DFT results

According to rev-vdW-DF2, adsorbed Al(C2H5)Cl on Al-terminated Ni2Al3(10-11) has a minimum Al-Al bond length between adsorbate and surface of 2.68 Å, a d(Cl_ads–Al_surf), shortest of 2.35 Å, an Al–C bond distance in the adsorbate of 1.99 Å, a C–H bond distance in the adsorbate of 1.10 Å, a C–C bond length in the adsorbate of 1.53 Å and an Al–Cl bond distance in the adsorbate of 2.41 Å. According to rev-vdW-DF2, AlI on aluminum-terminated θ-CuAl2(001) precovered with 15.7 Al atoms per square nanometre (1.46 nm² cell) (remark: the surface itself rearranges) has a minimum Al-Al bond length between adsorbate and surface of 2.67 Å and an Al–I bond distance in the adsorbate of 2.58 Å.